Simulation summary

| formula | case | functional | remark | result |
|---|---|---|---|---|
| MIM structure with a monoclinic ZrO$_2$(010) dielectric, TiN(001) electrodes and 5.5 × 10¹⁴ cm⁻² of excess O | Ti atom (bonded to 3 O at 1.91 to 2.05 Å and 3 N at 1.97 to 2.21 Å; bonded to the added N; 0.9 Å outside the electrode's outer plane) at interstitial N (0.7 Å outside the electrode's outer plane) in a stack | LAK ΔSCF on r2SCAN geometries | atoms' shifts narrowly missed their lab check; one small model of the interface; includes a wider rearrangement of the stack | Fermi-level-referenced Ti 2p3/2 binding energy (calibrated with one measured line) 456.24 eV; Ti 2p core-level shift relative to the mean binding energy inside the defect-free electrode 1.32 eV |
| TiSi$_2$(001) (Strukturbericht C54, clean surface) | surface Ti atom (bonded to H and 8 Si; 0.1 Å below the adsorbate-free surface's top heavy atom) beside reacted HCl (split into Cl (on Ti) and H (on Si and Ti)), surface coverage 0.64 nm⁻² | PBEsol ΔSCF on r2SCAN+rVV10 geometries | its lab check passed, but had no case like this; the thin slab distorts; the surface is metastable, as it has a lower form; includes a rearrangement of the slab; its calibration, in a metal, may not carry over; other products may be lower | Ti 2p3/2 XPS peak position on a Fermi-referenced binding-energy scale calibrated with one measured line 453.81 eV |
| bare TiN(100) | surface Ti atom (bonded to 5 N, and to N of the adsorbate; 0.2 Å above the adsorbate-free surface's top heavy atom) beside intact adsorbed NH2, coverage 0.86 per nm² | RPBE ΔSCF on r2SCAN+rVV10 geometries | its lab check passed, but had no case like this; its calibration, in a metal, may not carry over | Ti 2p3/2 XPS peak position on a Fermi-referenced binding-energy scale calibrated with one measured line 455.30 eV |
| monoclinic HfO2(001) between TiN(111) electrodes | Ti atom (bonded to 3 O at 2.02 to 2.33 Å and 3 N at 2.07 to 2.10 Å; in the electrode's outer plane) in a stack | PBEsol ΔSCF on r2SCAN geometries | atoms' shifts narrowly missed their lab check; one small model of the interface | Fermi-level-referenced Ti 2p3/2 binding energy (calibrated with one measured line) 455.50 eV; Ti 2p chemical shift from the mean binding energy in the electrode interior -0.14 eV; Ti 2p core-level shift in the initial-state approximation, referenced to the mean line inside the electrode 0.03 eV; final-state effect on the titanium 2p binding energy relative to the average inside the electrode -0.17 eV |
| bare rutile TiO2(110) | surface Ti atom (bonded to 5 O, and to Cl of the adsorbate; 1.4 Å below the adsorbate-free surface's top heavy atom; one of 3 alike) beside the adsorbed product of the step HfCl4 → HfCl3* + Cl*, coverage 0.87 per nm² | HSE06 ΔSCF on r2SCAN+rVV10 geometries | its lab check passed, but had no case like this; its calibration, in a metal, may not carry over; the product may have lower forms; less sure, as electrons probably drifted into a level that the hole pulls down; less sure for a transition metal in a compound | Ti 2p3/2 BE (vs. E$_{vac}$ of the adsorbate-free surface, one-point calibration to experiment) 464.24 eV |